Simulation summary

Calculations on monoclinic niobium diarsenide (20-1)/tetragonal lithium hydroxide (001) with r2SCAN+rVV10 (remark: this method failed a lab check: work of separation) yield a work of separation W_sep of 0.350 J/m2.
With r2SCAN+rVV10, we obtain for Fm-3m RbI(110) on Fd-3m Ag2MoO4(110) a work of separation W_sep of 0.676 J/m2, a shortest nearest-neighbour distance across the interface of 2.63 angstrom and an interface dipole of -1.03 eV.